Ga3AuNi4 in P4/mmm, neutral vacant Au site (VAu), 32-atom cell by MS-PBEl => electronic density of states near the Fermi level (within about 0.4 eV) 0.507 states/eV per atom
InAl8 in I4/mmm by DFT-HSE06 (remark: doubtful) => electronic density of states near the Fermi level (within about 0.4 eV) 0.394 states/eV per atom